According to r2SCAN+rVV10, sodium samarium bromide (Na3SmBr6) in #148 has a Na RMS displacement per axis at 298 K of 0.181 Å, a Sm RMS displacement per axis at 298 K of 0.137 Å and a Br RMS displacement per axis at 298 K of 0.171 Å.
At the r2SCAN+rVV10 level, Ba2BiFeS5 in Pnma shows a Ba RMS displacement per axis at 298 K of 0.107 Å, a Bi RMS displacement per axis at 298 K of 0.111 Å, a Fe RMS displacement per axis at 298 K of 0.098 Å and a S RMS displacement per axis at 298 K of 0.111 Å.